Simulation summary

1. NaHS$_{3}$ (space group P2$_{1}$, #4): r2SCAN meta-GGA atomic volume 20 A^3/atom
2. SrGeN$_{2}$ (space group C2/c, #15): r2SCAN meta-GGA atomic volume 14 A^3/atom
3. Ga$_{3}$Pu(BO$_{3}$)$_{4}$ (space group C2, #5): r2SCAN meta-GGA atomic volume 10 A^3/atom
4. ordered Ba$_{0.5}$Sr$_{0.5}$In (space group Pmm2, #25): r2SCAN meta-GGA atomic volume 35 A^3/atom
5. Ta2FeRuAs2 (space group Pm): r2SCAN meta-GGA atomic volume 16 A^3/atom
6. Au$_{8}$In$_{2}$Sb (space group P-1, #2): r2SCAN meta-GGA atomic volume 21 A^3/atom
7. La$_{3}$NiRh$_{8}$ (space group R-3m, #166): r2SCAN meta-GGA atomic volume 18 A^3/atom
8. MgIn$_{6}$Sn$_{2}$ (space group P-3m1, #164): r2SCAN meta-GGA atomic volume 26 A^3/atom
9. C$_{8}$H$_{16}$MnN$_{6}$O$_{8}$ (space group P2$_{1}$/c, #14): r²SCAN+rVV10 atomic volume 10 A^3/atom
10. CaYPS (space group R3m, #160): r2SCAN meta-GGA atomic volume 23 A^3/atom
11. CrP2O6 (space group C2/c): r²SCAN+U atomic volume 12 A^3/atom
12. Mg$_{2}$NbPt$_{3}$ (space group P4/mmm, #123): r2SCAN meta-GGA atomic volume 16 A^3/atom
13. HfTi$_{2}$Al (space group P4/mmm, #123): r2SCAN meta-GGA atomic volume 18 A^3/atom
14. Sc2Ni (space group Pnma): r2SCAN meta-GGA atomic volume 19 A^3/atom
15. K$_{2}$Na$_{4}$BiSb (space group P-6m2, #187): r²SCAN+rVV10 atomic volume 35 A^3/atom
16. K6O2BrCl (space group Cmmm): r²SCAN+rVV10 atomic volume 27 A^3/atom